According to ωB97X-D3(BJ), gaseous GeCl(OEt)⁺ (doublet, cation of: chloro(ethoxo)germanium) has an E_ZPE of 1.953 eV.
At the RPBE//rev-vdW-DF2 level, CH3C(O)2CHC(CH3)O* dissociation to acac* and O* on Cu(111) (acac: acetylacetonate) shows an activation energy from the adsorbed reactant of 0.21 eV.